First-principles data

| compound | system | theory | remark | core-level Zn 2p3/2 binding energy (from the vacuum level of the adsorbate-free surface, calibrated to one measured line) [eV] |
|---|---|---|---|---|
| hydroxylated wurtzite ZnO(0001), with 5.6 bridging OH per nm² | surface Zn atom (bonded to 4 O; 1.3 Å below the adsorbate-free surface's top heavy atom; one of 2 alike) beside intact adsorbed AlCl3, coverage 0.92 per nm² | PBEsol ΔSCF on r2SCAN+rVV10 geometries | its lab check passed, but had no case like this; the slab has an unscreened polarization field; partly dissociated, with a bond stretched by over 18%; the slab's own field lowers the top's lines by roughly 0.2 eV against the substrate's; its calibration, in a metal, may not carry over; at best metastable, as a reacted form is lower; a bond of the surface opens | 1024.62 |